Computed values

formula & system & functional & remark & impurity-induced excess boundary resistance (resistance × area) [fΩ m²] & RA product [fΩ m²] & mean reflection coefficient for electrons [%] & specific Landauer conductance (per unit area) [×10¹⁵ S/m²] \\
\hline
Zn at the Σ5 (310)[001] symmetric tilt grain boundary in fcc Ir & substituting for Ir, 1.07 solute atoms per nm² & PBEsol + SOC + Landauer transport & the same calculation in r2SCAN missed its lab check on pure metals' clean boundaries; may not be converged & -0.010 & 0.815 & 61.4 & 0.7532 \\
Si at a symmetric tilt GB (Σ11, GB plane (332), rotation axis [1-10]) in W (bcc) & substituting for W, 4.25 solute atoms per nm² & PBEsol + SOC + Landauer transport & the same calculation in r2SCAN missed its lab check on pure metals' clean boundaries; may not be converged & -0.56 & 1.41 & 52.6 & 0.3731 \\